Computed values

When the etch step (*O)2SiF2 + MeOH(g) → (*O)SiF2(OCH3) + *OH (MeOH breaking the Si-O back bond; once the site has reacted with 1 HF) on single-silanol-terminated (101) surface of α-cristobalite SiO2 with a hydroxyl density of 4.9 nm⁻² (in-plane cell area of 1.63 nm²) is calculated with transition-state theory on RPBE//r²SCAN+rVV10 (remark: r2SCAN+rVV10 missed its lab check on barriers; a higher saddle may lie on the way), the log10 of the rate of passage through the TS in s⁻¹ per free site from the gas-phase reactant at 1 Torr and 250 °C is -10.6, the log10 of the rate of passage through the TS in s⁻¹ per free site from the gas-phase reactant at 1 Torr and 600 °C is -5.9, the common logarithm of the rate coefficient in s⁻¹ for crossing the barrier from the adsorbed state at 25 °C is -13.8, the common logarithm of the rate coefficient in s⁻¹ for crossing the barrier from the adsorbed state at 250 °C is -3.0 and the common logarithm of the rate coefficient in s⁻¹ for crossing the barrier from the adsorbed state at 600 °C is 2.8.

When polar orthorhombic (Pca21) Hf0.5Zr0.5O2 with B on 6.25% of the cation sites and compensating vacancies on 1.56% of the O sites (stress-free, one quasi-random Hf15Zr15B2O63 cell) is calculated with r²SCAN+rVV10 (remark: not checked against measurements), the cell length a is 5.241 Å, the lattice parameter b is 5.057 Å and the unit-cell edge c is 5.054 Å.

When the reaction W(C6H6)(CO)2⁺(g) → W(C6H6)(CO)(g) + CO⁺(g) is calculated with ωB97M-V//ωB97X-D3(BJ) (remark: not checked against measurements), the dissociation energy at 0 K is 9.86 eV.

When Mn incorporated on the Zr sublattice (Mn_Zr) in m-zirconium oxide is calculated with DD-RSH-CAM (remark: this method missed its lab check on levels), the zero-phonon line (ZPL) for electron capture at q = -1 is 3.37 eV, the lattice reorganization energy λ (e⁻ capture, initial q = -1) is 1.68 eV, the average phonon energy ⟨ħω⟩ for electron trapping at a defect of charge -1 is 73 meV, the Huang–Rhys factor (lower bound) for electron capture in the -1 charge state is 23.0, the classical nonradiative multiphonon (NMP) barrier for electron capture in charge state -1 is 0.43 eV and the luminescence band maximum for radiative capture of an electron by the defect with charge -1 is 1.70 eV.